{"formula": "first transition state in the aqueous oxidation of the Si-Si bond of SiH(OH)-SiH2 in the ring SiH(OH)(SiH2)3 (a cluster model of amorphous silicon) by peracetic acid", "case": "3 further explicit waters, etchant at 1 mol/L, multistep oxidation; at this point: Si-O forms and H transfer", "xc": "B3LYP-D4/C-PCM", "Si-Si bond distance (bond to the leaving group) [Å]": 2.374, "imag. freq. (abs. value) [cm^-1]": 525, "length of the partially formed Si-O bond [Å]": 2.156, "entering group–reaction centre–leaving group angle [°]": 84}
{"formula": "amorphous MoO3 with 4.1 OH per nm² (a model of molybdenum's native oxide) versus amorphous HfO2 with 6.7 OH per nm²", "case": "initial uptake of MoO2Cl2 after the inhibitor 3-hexyne (100 Pa; a layer with a one-molecule gap in each cell wherever it stays), precursor at 10 Pa", "xc": "transition-state theory on optB88-vdW//r²SCAN+rVV10 (no better than guessing on published processes)", "remark": "r2SCAN+rVV10 missed its lab check on sticking probabilities; first steps on ideal surfaces, not a film's selectivity; one patch of a glass that a learned potential made; the limits are for a further step that takes 1 s or no time; this approach missed its lab check on selectivity; uptake on oxidised Mo is rough", "lower end of the estimated range of log10 of the oxidised Mo versus HfO2 uptake-rate ratio at 400 °C": -5.2, "lower end of the estimated range of log10 of the oxidised Mo versus HfO2 uptake-rate ratio at 550 °C": -4.9, "upper estimate of the log10 relative uptake rate, surface-oxidized Mo versus HfO2, at 400 °C": -2.0, "upper estimate of the log10 relative uptake rate, surface-oxidized Mo versus HfO2, at 550 °C": -2.3}
{"formula": "exit-channel complex of the gas-phase AlH(CH3)2 + AlI3 → AlH(CH3)I + Al(CH3)I2 ligand exchange", "case": "singlet", "xc": "PBE0-D3(BJ)//ωB97X-D3(BJ)", "remark": "not checked against measurements", "H_rel (298 K, separated reactants as zero) [kJ mol⁻¹]": -156.0}
{"formula": "CH2CN(CH2)CH2* dissociation to CH2CNCH2* + CH2* on NiSi2(111)-Si", "xc": "RPBE//rev-vdW-DF2", "remark": "not checked against measurements", "ΔE of reaction with adsorbates at infinite separation [eV]": 0.64}
{"formula": "monoclinic gallium oxide", "case": "Ga-site Co, charge +1, spin 1/2, on the Ga site with 6 O at a mean 2.00 Å, about Cs symmetry", "xc": "DD-PBE0 on HSE06 geometries", "total cobalt spin population [electrons]": 1.09, "total gallium spin population [electrons]": 0.01, "total oxygen spin population [electrons]": -0.10}
{"formula": "the aqueous equilibrium [Ce(H2PO4)(H2O)7]²⁺ + H2O ⇌ [Ce(HPO4)(H2O)8]⁺ + H⁺", "case": "ligand, in any protonation state: phosphate", "xc": "PBE0-D3(BJ)/SMD//B3LYP-D4 with 12 explicit outer waters", "remark": "the same calculation in ωB97M-V/SMD missed its lab check; the method's mean absolute error on like measurements is 2.2 log units", "pK_a at 25 °C": 3.3}
{"formula": "amorphous In-Ga-Zn oxide (In:Ga:Zn = 3:1:2)", "case": "In atom (bonded to 5 O; to 6 O without the defect; 3.77 Å from the defect) at interstitial H (charge +1; as a hydroxyl; nearest metals Zn at 2.4 Å, In at 2.5 Å, Ga at 2.6 Å, Ga at 2.9 Å and In at 2.9 Å)", "xc": "HSE06 on r²SCAN geometries", "remark": "such values missed their lab check, which had only other elements; a learned potential made the glass; includes a lasting rearrangement of the glass", "C_Q (e²qQ/h) of ¹¹⁵In [MHz]": -231}
{"formula": "reaction Ti(CH3CH(CH3)O)4* → Ti(CH3CH(CH3)O)3(CH3C(CH3)O)* + H* on Al-terminated Al3Ti(110) precovered with 5.9 CH3 per nm²", "case": "1.87 nm² cell", "xc": "RPBE//rev-vdW-DF2", "remark": "the barrier may be too low, as DFT didn't follow the whole path", "TS energy vs. gas-phase reactant [eV]": 6.35}
{"formula": "gas-phase oxidative-addition pathway from RhCl(CO) + CH3OH to RhH(CH3O)Cl(CO)", "xc": "r²SCAN-D4//ωB97X-D3(BJ)", "remark": "the same calculation in ωB97M-V missed its lab check on activation energies", "activation enthalpy ΔH‡ at 298 K for the triplet pathway from isolated reactants [kJ mol⁻¹]": 81.1}
{"formula": "Pd", "sg": "Fm-3m", "case": "in shear on (111) along [11-2], other stresses relaxed", "xc": "r2SCAN", "remark": "a lower, probably false magnetic state was set aside", "d(Pd–Pd) (most elongated Pd–Pd bond, shear strain γ = 0%) [Å]": 2.765, "d(Pd–Pd) (most elongated Pd–Pd bond, shear strain γ = 1.4%) [Å]": 2.781, "d(Pd–Pd) (most elongated Pd–Pd bond, shear strain γ = 3.5%) [Å]": 2.806, "d(Pd–Pd) (most elongated Pd–Pd bond, shear strain γ = 5.2%) [Å]": 2.827, "d(Pd–Pd) (most elongated Pd–Pd bond, shear strain γ = 7%) [Å]": 2.848, "d(Pd–Pd) (most elongated Pd–Pd bond, shear strain γ = 10.5%) [Å]": 2.889}
{"formula": "NH2/OH/NH-terminated amorphous Si2N2O (1.7, 3.4 and 3.4 groups/nm², respectively)", "case": "reaction O-H* + MoCl5 → O-MoCl4* + HCl at a full inhibitor layer of (dimethylamino)trimethylsilane (bound by SiMe3(NMe2) + H* → SiC3H9* + C2H7N; 2.5 per nm²), less one molecule per cell,, 1.18 nm² cell", "xc": "rev-vdW-DF2//r²SCAN+rVV10", "remark": "not checked against measurements; its edge-sharing tetrahedra may be unusually reactive; one patch of a glass that a learned potential made; the slab has a lower form", "E(adsorbed products) − E(separated reactants) [eV]": -1.15, "overall energy change of reaction from isolated reactants to isolated products [eV]": -0.77}
{"formula": "dissociation of Al(N(CH3)2)3F* into Al(N(CH3)2)2F* and N(CH3)2* on Al-terminated Al3Ta(110)", "xc": "harmonic transition-state theory on r²SCAN+rVV10//rev-vdW-DF2", "remark": "the same calculation in rev-vdW-DF2 missed its lab check on barriers; the barrier may be too low, as DFT didn't follow the whole path", "log10 of the forward rate constant in s⁻¹ at 200 °C": 10.5, "log10 of the forward rate constant in s⁻¹ at 300 °C": 11.0, "log10 of the forward rate constant in s⁻¹ at 400 °C": 11.3, "300 °C reverse rate constant per site at unit coverages, log10(k/s⁻¹)": 1.1}
{"formula": "zinc-blende GeSi", "sg": "F-43m", "case": "interstitial C", "xc": "G₀W₀@r²SCAN + r²SCAN relaxation energies", "remark": "a lower state may be missing; not converged with the cell's size; not checked against measurements", "(0/+1) charge transition level above the VBM [eV]": 0.46, "(−1/0) charge transition level above the VBM [eV]": 0.97}
{"formula": "clean Mo(110) surface", "case": "Co atom (bonded to 7 C, and to 4 Mo of the surface) of intact adsorbed CoCp2, coverage 0.89 per nm²", "xc": "r²SCAN ΔSCF on r²SCAN+rVV10 geometries", "remark": "its lab check passed, but had no case like this; partly dissociated, with a bond stretched by over 18%; its calibration, in a metal, may not carry over; less sure for a transition metal in a compound", "Co 2p3/2 XPS peak position on a Fermi-referenced binding-energy scale calibrated with one measured line [eV]": 778.49}
{"formula": "bare TiN(100)", "case": "reaction Hacac → C5H7O2* + H* (by C-H scission, with the H going to the surface's N; Hacac = acetylacetone (enol)), 1.16 nm² cell", "xc": "rev-vdW-DF2//r²SCAN+rVV10", "remark": "r2SCAN+rVV10 missed its lab check on barriers", "energy barrier with respect to the adsorbed state [eV]": 1.31, "transition-state energy referenced to the reactants at infinite separation [eV]": -0.40}
{"formula": "La on Hf's site in a stack of amorphous HfO2 between Ru(0001) electrodes", "case": "9.4 Å from the electrode's outer plane at interface 2, in the amorphous HfO2, at a site bonded to 7 O, 10.5×10¹³ per cm²", "xc": "LAK", "remark": "one site in one model", "defect charge state q at the Fermi level of the electrode [e]": -1, "defect-to-electrode electron transfer (Bader charge analysis)": -0.40, "Bader partial charge of La [e]": 2.21}